Task: estimate the HSE12s result for the (010) Hg2MgSSe2 surface (Cmc21) (t_film = 7.3 Å).
Answer: theoretical smallest valence-to-conduction band gap at the same k-point 2.109 eV